1. MgCd2Zn2O5 in Cc: SevenNet-l3i5+D3(BJ) (machine-learned potential) volume 13.7 Å³/atom
2. Hf2TiVO8 in Pmmm: DFT (PBEsol) formation energy -3.15 eV/atom
3. WNb2Ge2Si4 in C2/m, +1% uniaxial strain along [001]: LAK density of states within about 0.2 eV of the Fermi level 0.252 states/eV per atom
4. Fe2AgMg3 in P4/mmm: DFT (r2SCAN) net magnetic moment 0.86 μB/atom
5. SrSnZr2O6 in R3, at 8 GPa: hybrid DFT (HSE06) mean electron effective mass 0.69 m_e
6. La5AuS8 in I-4: hybrid DFT (HSE06) computed smallest direct gap 2.328 eV
7. Sr2PtIn3Ga4 in P-4m2: hybrid DFT (HSE06) formation energy -0.47 eV/atom
8. Ag2Al2SeS3 in C2: HSEsol volume 21.4 Å³/atom
9. MnTiCl6 in R-3: DFT (r2SCAN) (remark: doubtful) mean electron effective mass 1.60 m_e
10. SrInAlF6 in P312: DFT (PBEsol) formation energy -3.17 eV/atom
11. Sn3Pb2Si3 in P3m1, at 3 GPa: PBEsol+D3 volume 28.7 Å³/atom
12. Ti4TaAl5 in P4/mmm, +1.6% biaxial strain in the (001) plane, other dimensions held: DFT (r2SCAN) mean distance to the nearest neighbour 2.857 Å, shortest distance from Ta to its first shell of neighbours 2.857 Å, longest distance from Ta to its first shell of neighbours 2.901 Å